Simulation summary

| Formula | Space group | System | Theory | Remark | Result |
|---|---|---|---|---|---|
| PdAu3Sn | P3m1, No. 156 | biaxially strained by -2.25% in the (0001) plane | PBE | - | average volume per atom 20.0 A^3/atom |
| GaAl3As3Sb | Ima2, No. 46 | - | GFN1-xTB (tight binding) | - | average volume per atom 23.2 A^3/atom |
| Ga3AlO6 | Cm | at 8 GPa | PBE | - | length of lattice vector a 12.12 angstrom; b lattice parameter 3.018 angstrom; unit-cell edge length c 5.756 angstrom; theoretical density 5.388 g/cm3; average distance from each atom to its closest neighbor 1.831 angstrom; shortest bond length from Al to its first coordination sphere 1.772 angstrom |
| Cu2InGaO4 | P-3m1, No. 164 | pressure: 6 GPa | HSE06 | - | theoretical direct gap Eg,dir 3.191 eV |
| MgCdZnO3 | P3m1, No. 156 | - | PBEsol | without LO-TO splitting | maximum zone-center phonon frequency (no LO-TO splitting) 525 cm⁻¹ |
| Ti2TaWCo8 | R3m, No. 160 | - | SevenNet-0 (machine-learned potential) | - | second-order elastic constant C44 54.16 GPa |
| In4GaAs2Sb3 | I-4m2, No. 119 | - | SevenNet-0 (machine-learned potential) | - | minimum optical phonon frequency ω_min at the Γ point (imaginary modes negative) 32.19 cm⁻¹ |
| Ti3Si3N8 | P-6, No. 174 | - | PET-OMat-S+D3(BJ) (machine-learned potential) | - | shear modulus (VRH average) 53.71 GPa; isotropic Young's modulus in the Voigt–Reuss–Hill (VRH) scheme 146.3 GPa; second-order elastic constant C11 239.5 GPa; second-order elastic constant C12 158.1 GPa; second-order elastic constant C13 111.1 GPa; second-order elastic constant C33 359.7 GPa |
| GePbCSn | P3m1, No. 156 | - | PET-OMAD-S (machine-learned potential) | without LO-TO splitting | maximum zone-center phonon frequency (no LO-TO splitting) 592 cm⁻¹ |
| ZrSSe | P3m1, No. 156 | - | optB88-vdW | - | incompressibility 37 GPa |
| KLaNb2O6 | P4/mmm, No. 123 | - | r²SCAN | - | average volume per atom 13.1 A^3/atom |
| TiCo2Ni | P4/mmm | +1.6% biaxial strain in the (100) plane | PBEsol | - | DOS near EF (about ±0.2 eV) 0.892 states/eV per atom; mean Fermi velocity ⟨vF⟩ 2.440 10⁵ m/s; spin polarization near the Fermi level -61.03 %; maximum site-projected spin moment 0.957 Bohr magnetons; strain energy 4.211 meV/atom; average of the two in-plane principal stresses (tension taken as positive) 4.113 GPa |